Simulation summary

- rhombohedral aluminum trifluoride, substitutional silicon impurity at the aluminum site, 1 in every 8 substituted: HSE06@PBE computed widest band gap in the vicinity of the Fermi level 7.138 eV, computed energy gap between occupied and unoccupied states 1.492 eV, net spin magnetisation per cell 1 μB, largest single-site spin moment (m$_{max}$) 0.413 μB [experimental value: undoped AlF3 (R-3c): band gap = 11.0 eV (approximate value)]
- PbBi$_2$Te$_4$, two-dimensional crystal: PW91 VBM depth below vacuum 5.45 eV
- orthorhombic ZnSb in Pbca, (010) surface, 7.7 Å film: PBEsol computed min. direct gap 0.885 eV
- Mo$_3$CrN$_4$ in P$\bar{6}$m2: PBEsol elastic stiffness c33 829.5 GPa, elastic stiffness c44 225.3 GPa, Voigt-Reuss-Hill Poisson ratio ν$_{VRH}$ 0.250, polycrystalline P-wave velocity 8.789 km s⁻¹, aggregate shear-wave velocity V$_S$ 5.072 km s⁻¹, θ$_D$ from elastic constants 796.4 K